PBEsol run on anatase TiO2 (I41/amd, no. 141), interstitial gold (Au_i) diffusion, path: the lowest for long-range travel, charge +1 (remark: not checked against measurements) finished: migration barrier = 1.06 eV, migration volume (positive if pressure raises the barrier) = 3.0 Å³, slope of the migration barrier with tensile biaxial strain in the (001) plane = -81 meV/%, slope of the migration barrier with tensile strain under uniaxial stress along [100] (minimum over orientations) = -157 meV/%, slope of the migration barrier with tensile strain under uniaxial stress along [100] (maximum over orientations) = 90 meV/%
harmonic transition-state theory on RPBE//rev-vdW-DF2 run on SiH3N(CH3)2* → N(CH3)2* + SiH3* on Cl-precovered, Si-terminated Mo3Si(110) (8.9 Cl/nm²), in-plane cell area 1.35 nm² (remark: the surface itself rearranges; the layer rearranges into a higher form than its reference, and a lower one may exist; may be too fast, as any rise to the separated fragments isn't counted) finished: log10 of the reaction probability per collision from the gas (300 °C, if the layer doesn't block it) = -47.0